| Formula | System | Method | Remark | O z-coordinate relative to the top atoms of the clean slab (positive towards vacuum) [Å] | r(O–nearest Si) [Å] | r(O–nearest Sc) [Å] | Distance d_O–O to the nearest neighbouring O of the overlayer [Å] | AIM atomic charge q_O [e] |
|---|---|---|---|---|---|---|---|---|
| the transition state for diffusion of O into the Sc-terminated ScSi(010) surface | axes c < a < b, the most weakly bound atom of an adsorbed layer of 10.3 O atoms/nm² (6 per cell), with the others left on the surface, between its most stable site on the surface and that up to 2.15 Å deep | rev-vdW-DF2 | the saddle leads to a state with another adatom moved | -0.54 | 1.73 | 2.08 | 2.50 | -1.48 |